{"formula": "V5TaSiC3", "sg": "P3m1", "xc": "PET-OMat-S (machine-learned potential)", "remark": "without LO-TO splitting", "highest Γ-point phonon frequency [1/cm]": 688}
{"formula": "C14H14N4O4", "sg": "P-1", "case": "-1.5% biaxial strain in the (001) plane", "xc": "DD-r²SCANH", "calculated Eg (direct) [eV]": 4.926}